DFT (PBEsol) run on (101)-oriented alpha-cristobalite SiO2 with 4.9 Q3 Si-OH surface sites per nm², band of the Hf-O stretch of O bonded to Hf and Zn (mixed with the motion of the slab's own bonds; one mode per cell) at the reacting site after the step Zn-O-H* + Hf(NMe2)4 → Zn-O-Hf(NMe2)3* + HNMe2 (earlier: ZnMe2 binds at O-H and loses Me as CH4, then H2O replaces the grafted group's Me with OH, releasing CH4), 1.6 nm² per periodic cell (remark: the product may have lower forms) finished: ⟨d⟩ of the stretching bonds = 1.904 Å